When SrCaO4 [C2] (-3% biaxial strain in the (001) plane) is calculated with PBEsol, the lowest zone-center optical phonon frequency (negative if imaginary) is 129.2 cm-1, the average lattice thermal conductivity at 300 K is 5.212 W/mK and the average lattice thermal conductivity of the isotopically pure crystal at 300 K is 5.228 W/mK.
When Nb5Pd [Cmmm, orthorhombic] (-1% equibiaxial strain in (010)) is calculated with HSE06, the lowest zone-center optical phonon frequency (negative if imaginary) is 107.2 cm-1.
When Fe4HfSi3 [P4/mmm, tetragonal] (-3% equibiaxial strain in (001)) is calculated with HSE06, the lowest zone-center optical phonon frequency (negative if imaginary) is 177.2 cm-1.
We ran N12 on Cu2ZnSnS4 [I-42m, tetragonal] (+2.25% uniaxial deformation along [100]) and found that its lowest zone-center optical phonon frequency (negative if imaginary) is 77.30 cm-1.
We ran MACE-MPA-0 (machine-learned potential) on LiFeZr2O6 [R3] and found that its lowest zone-center optical phonon frequency (negative if imaginary) is 150.2 cm-1.
We ran r²SCAN on NaScRuH6 [F-43m] and found that its lowest zone-center optical phonon frequency (negative if imaginary) is 169.3 cm-1, its ⟨ε∞⟩ is 5.876, its mean long-wavelength refractive index is 2.424 and its extraordinary minus ordinary refractive index is 0.000.
When Cs2PbZnF6 [Fm-3m, cubic] is calculated with PBEsol, the lowest zone-center optical phonon frequency (negative if imaginary) is 66.41 cm-1, the ⟨ε∞⟩ is 2.938, the mean long-wavelength refractive index is 1.714 and the extraordinary minus ordinary refractive index is 0.000.
When Ga5N4Sb [Cm, monoclinic] is calculated with r²SCAN, the lowest zone-center optical phonon frequency (negative if imaginary) is 57.33 cm-1.
We ran HISS on PtAl4 [R-3m] and found that its lowest zone-center optical phonon frequency (negative if imaginary) is 92.18 cm-1.
When BaIn4Bi2 [C2/m, monoclinic] is calculated with PET-OMAD-S (machine-learned potential) (remark: doubtful: it relaxed to a cell whose proportions differ from the given one's by over 8%), the lowest zone-center optical phonon frequency (negative if imaginary) is 32.28 cm-1.
We ran PBEsol on Al2In2PAsSb2 [Cm, monoclinic] (-1% uniaxial deformation along [100]) and found that its lowest zone-center optical phonon frequency (negative if imaginary) is 33.50 cm-1.
We ran r2SCAN+rVV10 on Ge3STe5 [P3m1, trigonal] and found that its lowest zone-center optical phonon frequency (negative if imaginary) is -41.85 cm-1.